DFT results

We ran r2SCAN+D3(BJ)-ATM on Sn3Si5GeC3 (space group Cm) (-1.5% biaxial strain in the (001) plane) and found that its volume is 18 Å³/atom.
When ZrGaAl₂ (space group I4/mmm) is calculated with optB88-vdW, the density of states within about 0.2 eV of the Fermi level is 0.321 states/eV per atom and the mean Fermi velocity is 6.540 10⁵ m/s.
We ran PBEsol on BaCdBiBr (space group R3̄m) and found that its lowest optical phonon at the zone centre (negative if imaginary) is 20.18 cm⁻¹.
When Al4P3Sb (space group R3m) (+2.4% uniaxial strain along [0001]) is calculated with r2SCAN+rVV10, the theoretical smallest direct gap is 1.056 eV.
We ran DSH on BiAsS3 (space group Pmn21) and found that its theoretical band gap is 1.7 eV.
We ran r2SCAN+rVV10 on Nb3Co4Zn (space group R-3m) and found that its net moment is 0.6 μB/atom.
When Ni₂CuIn (space group I4̄m2) is calculated with BEEF-vdW, the resistivity times mean free path, ρλ (in the basal plane) is 9.731 10⁻¹⁶ Ω m² and the resistivity times mean free path, ρλ (along c) is 7.351 10⁻¹⁶ Ω m².
When NbPd₂ (space group Immm) (at 6 GPa) is calculated with LDA (remark: without LO-TO splitting), the top optical phonon is 220 cm-1.